| Formula | Symmetry | Theory | Result | measured |
|---|---|---|---|---|
| Al₃Fe | Pm3̄m | EAM (force field) | Hill-averaged shear modulus G_H 46.11 GPa; isotropic Young's modulus in the Voigt–Reuss–Hill (VRH) scheme 122.1 GPa; second-order elastic constant C11 161.7 GPa; second-order elastic constant C12 92.72 GPa; second-order elastic constant C44 56.01 GPa; polycrystalline Poisson's ratio ν (Hill average) 0.324 | Al3Fe (C2/m): Young's modulus 130 GPa |
| epsilon-gallium monoselenide | - | PBE+D3(BJ) | Hill-averaged shear modulus G_H 19.43 GPa; isotropic Young's modulus in the Voigt–Reuss–Hill (VRH) scheme 48.19 GPa; ΔE (vs. R3m phase) 0.28 meV/atom | - |
| Mg4ZrGeO8 | C2/m | rigid-ion Morse (force field) | Hill-averaged shear modulus G_H 64.65 GPa; isotropic Young's modulus in the Voigt–Reuss–Hill (VRH) scheme 169.7 GPa; polycrystalline Poisson's ratio ν (Hill average) 0.312; longitudinal wave velocity of the polycrystalline aggregate 7.616 km/s; polycrystalline transverse sound velocity 3.979 km/s; Debye temperature from elastic wave velocities 590.5 K | - |
| HfWCN | P3m1 | PET-OMat-S (machine-learned potential) | Hill-averaged shear modulus G_H 194.2 GPa; isotropic Young's modulus in the Voigt–Reuss–Hill (VRH) scheme 479.0 GPa; second-order elastic constant C11 579.0 GPa; second-order elastic constant C12 153.7 GPa; second-order elastic constant C13 131.9 GPa; second-order elastic constant C33 708.3 GPa | - |
| Hf₂TiC₃ | P3̄m1 | PET-OMAD-S (machine-learned potential) | Hill-averaged shear modulus G_H 167.8 GPa; isotropic Young's modulus in the Voigt–Reuss–Hill (VRH) scheme 404.9 GPa; second-order elastic constant C11 449.4 GPa; second-order elastic constant C12 118.6 GPa; second-order elastic constant C13 126.8 GPa; second-order elastic constant C33 424.9 GPa | - |
| Zn₆SnO₈ | Fm3̄m | PBE+U | Hill-averaged shear modulus G_H 59.62 GPa; isotropic Young's modulus in the Voigt–Reuss–Hill (VRH) scheme 156.0 GPa; second-order elastic constant C11 196.2 GPa; second-order elastic constant C12 105.9 GPa; second-order elastic constant C44 71.80 GPa | - |
| Li4AgInPb2 | R-3m | PET-OMat-S (machine-learned potential) | Hill-averaged shear modulus G_H 14.54 GPa; isotropic Young's modulus in the Voigt–Reuss–Hill (VRH) scheme 38.15 GPa; second-order elastic constant C11 63.18 GPa; second-order elastic constant C12 23.51 GPa; second-order elastic constant C13 15.25 GPa; second-order elastic constant C33 69.85 GPa | - |
| GaAlP₂ | R3m | GFN1-xTB (tight binding) | Hill-averaged shear modulus G_H 30.87 GPa; isotropic Young's modulus in the Voigt–Reuss–Hill (VRH) scheme 78.79 GPa; second-order elastic constant C11 92.53 GPa; second-order elastic constant C12 33.65 GPa; second-order elastic constant C13 35.35 GPa; second-order elastic constant C33 145.6 GPa | - |
| MoTiCN | Pm | MACE-MPA-0 (machine-learned potential) | Hill-averaged shear modulus G_H 120.4 GPa; isotropic Young's modulus in the Voigt–Reuss–Hill (VRH) scheme 309.6 GPa; highest zone-center phonon frequency of the computed cell 562.3 cm^-1; polycrystalline Poisson's ratio ν (Hill average) 0.285; longitudinal wave velocity of the polycrystalline aggregate 7.519 km/s; polycrystalline transverse sound velocity 4.120 km/s | - |
| InAlN2 | Cm | PET-OMAD-S (machine-learned potential) | Hill-averaged shear modulus G_H 74.68 GPa; isotropic Young's modulus in the Voigt–Reuss–Hill (VRH) scheme 193.9 GPa | - |
| ScInO₃ | R3c | MACE-MPA-0 (machine-learned potential) | Hill-averaged shear modulus G_H 71.38 GPa; isotropic Young's modulus in the Voigt–Reuss–Hill (VRH) scheme 186.7 GPa; second-order elastic constant C11 274.4 GPa; second-order elastic constant C12 134.2 GPa; second-order elastic constant C13 103.9 GPa; second-order elastic constant C33 234.2 GPa | - |
| AuNi6Al | P4/mmm | EAM (force field) | Hill-averaged shear modulus G_H 45.83 GPa; isotropic Young's modulus in the Voigt–Reuss–Hill (VRH) scheme 122.5 GPa; second-order elastic constant C11 158.8 GPa; second-order elastic constant C12 107.9 GPa; second-order elastic constant C13 108.0 GPa; second-order elastic constant C33 159.3 GPa | - |